First-principles data

[r2SCAN+rVV10] As2SeS2 (R-3m): K_0 = 41 GPa
[r2SCAN meta-GGA] Mg3ZnGa12 (P4/mmm): K_0 = 60 GPa
[r2SCAN meta-GGA] Ru2ZnSn (Fm-3m): K_0 = 203 GPa
[r2SCAN+U+rVV10] Ba2CoCl6 (P21/c): K_0 = 40 GPa
[r2SCAN meta-GGA] Y4CuAl3 (P4/mmm): K_0 = 68 GPa
[r2SCAN meta-GGA] Ca2Ru2BP2 (C2/m): K_0 = 92 GPa
[r2SCAN meta-GGA] Sc2FeRh5B2 (P4/mbm): K_0 = 213 GPa
[r2SCAN meta-GGA] MoFe4Ru (F-43m): K_0 = 196 GPa
[r2SCAN meta-GGA] La6Mg23As (Fm-3m): K_0 = 41 GPa
[r2SCAN+rVV10] C12H14N2NiO4 (C2/c): K_0 = 38 GPa
[r2SCAN meta-GGA] La6Y5Mg (Immm): K_0 = 31 GPa
[r2SCAN+rVV10] MoTeS (R3m): K_0 = 51 GPa
[r2SCAN meta-GGA] LaTm3S6 (P21/m): K_0 = 79 GPa
[r2SCAN+rVV10] Sr6TeSe2S3 (C2/m): K_0 = 48 GPa
[r2SCAN meta-GGA] Fe2CuZn (Cmm2): K_0 = 148 GPa
[r2SCAN meta-GGA] Cs2Ti5O11 (C2/m): K_0 = 52 GPa
[r2SCAN+rVV10] MgGa2SnAs4 (I-42m): K_0 = 64 GPa
[r2SCAN+rVV10] C2H6K3O8P (P-1): K_0 = 31 GPa
[r2SCAN meta-GGA] Ta2Co5ZnB2 (P4/mbm): K_0 = 231 GPa
[r2SCAN+rVV10] Sr2MgP2 (Cmc21): K_0 = 49 GPa
[r2SCAN meta-GGA] ordered Sr0.5Ca0.5Pd2Sn (P-6m2): K_0 = 51 GPa
[r2SCAN+rVV10] FrLiS (P4/nmm): K_0 = 24 GPa
[r2SCAN meta-GGA] TiSn2V2S6 (C2/m): K_0 = 56 GPa
[r2SCAN meta-GGA] La5RhAu2 (Pbam): K_0 = 48 GPa
[r2SCAN+rVV10] BiAuS2 (Cm): K_0 = 29 GPa
[r2SCAN meta-GGA] V6PdAs (Pm-3): K_0 = 203 GPa
[r2SCAN meta-GGA] Ca2RhPd (P4/mmm): K_0 = 69 GPa
[r2SCAN meta-GGA] Sc4PtAl3 (P4/mmm): K_0 = 94 GPa
[r2SCAN meta-GGA] Ru4Rh4Pt (I4/mmm): K_0 = 302 GPa
[r2SCAN meta-GGA] Mg5GaSn6 (Cmmm): K_0 = 50 GPa
[r2SCAN meta-GGA] NbFe2 (Fd-3m): K_0 = 178 GPa
[r2SCAN+U+rVV10] Mn(AsF6)2 (P-1): K_0 = 25 GPa